DFT results

[PBE+D3(BJ)] SrZrO2I2 (P4mm): lowest optical phonon at the zone centre (negative if imaginary) = -33.29 cm⁻¹